boron arsenide (space group F-43m), substitutional Si on the B site at the B-core 30° Shockley partial, Burgers vector 1/6⟨112⟩, line along ⟨110⟩, glide plane (111), core structure: glide set, with its core atoms paired along the line, one defect per 13.5 Å of line by dielectric-dependent r2SCAN hybrid on r2SCAN geometries (remark: the same calculation in r2SCAN missed its lab check in Si; includes the potential of a charged line, which depends on the cell) -> binding energy to the dislocation (positive if they attract, charge +1) 0.99 eV
Nb (space group Im-3m), Hf on Nb's site at the 1/2⟨111⟩ edge dislocation, Burgers vector 1/2⟨111⟩, line along ⟨112⟩, glide plane (110), one defect per 8.0 Å of line by DFT (PBEsol) (remark: the same calculation in r2SCAN missed its lab check in other metals) -> binding energy to the dislocation (positive if they attract) 0.46 eV
silicon (space group Fd-3m), Ti_Si at the 60° perfect dislocation, Burgers vector 1/2⟨110⟩, line along ⟨110⟩, glide plane (111), core structure: glide set, with a 5/7 ring and its core atoms paired along the line, one defect per 15.4 Å of line by dielectric-dependent r2SCAN hybrid on r2SCAN geometries (remark: the same calculation in r2SCAN missed its lab check) -> binding energy to the dislocation (positive if they attract, charge 0) 1.50 eV
silicon carbide (space group F-43m), W_Si substitutional defect in the Si core of a pure-edge Lomer dislocation, Burgers vector 1/2⟨110⟩, line along ⟨110⟩, glide plane (001), core structure: 5/7 ring, one defect per 12.3 Å of line by HSE06 on r2SCAN geometries (remark: the same calculation in r2SCAN missed its lab check in Si; the crystal between the cell's cores is strongly sheared) -> binding energy to the dislocation (positive if they attract, Fermi level 0.34 eV above the valence band) 1.40 eV, binding energy to the dislocation (positive if they attract, Fermi level 2.18 eV above the valence band) 1.54 eV
platinum (space group Fm-3m), S interstitial at the 60° 1/2⟨110⟩ dislocation, b = 1/2⟨110⟩, line direction ⟨110⟩, slip plane (111), defect spacing of 8.3 Å along the line by RPBE on PBEsol geometries (remark: the same calculation in r2SCAN missed its lab check in other metals) -> binding energy to the dislocation (positive if they attract) 3.00 eV
aluminum nitride (space group P6_3mc), Ti substituting for Al at a mixed (a+c) threading dislocation, slip vector 1/3⟨11-23⟩, slip plane (1-100), line sense [0001], minimum-energy core found, single defect in a cell 10.0 Å long along the line by DFT (r2SCAN) (remark: this method missed its lab check in Si; may not be converged with the cell's size) -> binding energy to the dislocation (positive if they attract, Fermi level 0.9 eV above the valence band) 1.07 eV, binding energy to the dislocation (positive if they attract, Fermi level 3.58 eV above the valence band) 2.33 eV
GaP (space group F-43m), Si on Ga's site at the P core of the perfect 60° dislocation, Burgers vector 1/2⟨110⟩, line along ⟨110⟩, glide plane (111), core structure: glide set, with a 5/7 ring and a single period, one defect per 15.4 Å of line by DFT (r2SCAN) (remark: this method missed its lab check in Si; includes the potential of a charged line, which depends on the cell) -> binding energy to the dislocation (positive if they attract, charge +1) 0.60 eV
indium phosphide (space group F-43m), beryllium interstitial at the In-core 90-degree Shockley partial, Burgers vector 1/6⟨112⟩, line along ⟨110⟩, glide plane (111), core structure: glide set, with the double-period reconstruction, one defect per 16.7 Å of line by DFT (r2SCAN) (remark: this method missed its lab check in Si; the clean core has a lower form, which was corrected for; the core shifts or is rebuilt, so it depends on the defects' spacing; includes the potential of a charged line, which depends on the cell) -> binding energy to the dislocation (positive if they attract, Fermi level 0.54 eV above the valence band) 1.50 eV, binding energy to the dislocation (positive if they attract, Fermi level 1.03 eV above the valence band) 1.50 eV